## zinc-blende AlAs [F-43m], interstitial P, charge -1
r2SCAN results
P–As distance to the 2nd nearest As atom: 3.13 Å
P–As stretching force constant for the 2nd nearest As atom: 1.2 eV/Å²